| Formula | System | Method | Work function φ [eV] |
|---|---|---|---|
| tetragonal YC2 | (001) surface plane, thickness t = 15.4 Å | r2SCAN+rVV10 | 4.31 |